Crystal & Space group & Case & Theory & Curie temperature by the fit to orders in HSE06 [K] & experimental value \\
\hline
Ca$_{2}$V$_{3}$O$_{8}$ & C2/m & transition: Curie & HSE06 fit to orders, Monte Carlo & 14 & - \\
jacobsite (Mn ferrite) & - & transition: Curie & HSE06 fit to orders, Monte Carlo & 543 & Curie temperature 573 K (spinel, about 80% normal spinel) \\
pyrochlore Lu$_{2}$V$_{2}$O$_{7}$ & Fd-3m & - & HSE06 fit to orders, Monte Carlo & 36 & Curie temperature 72.5 K (pyrochlore) \\
Mn$_{3}$GeO$_{6}$ & R3 & transition: Curie & HSE06 fit to orders, Monte Carlo & 133 & - \\